Ba3CoN3(10-11) surface in #176 | r²SCAN | work function 2.00 eV
Ce2Ni2Zn(112) surface in #71 | r²SCAN | work function 2.87 eV
PdAu in Pmma, (011) surface | r²SCAN | work function 5.33 eV
Eu4H9(112) surface in #139 | r²SCAN | work function 3.41 eV